[r²SCAN] Nb2TaHfC4 (space group P2/m, #10): resistivity–mean free path product along the worst axis = 11.0 ×10⁻¹⁶ Ω m²
[r²SCAN+U] AlFe2Ba3O9 (space group P-3m1, #164): resistivity–mean free path product along the worst axis = 35.8 ×10⁻¹⁶ Ω m², charge-current spin polarization P_j = -10 %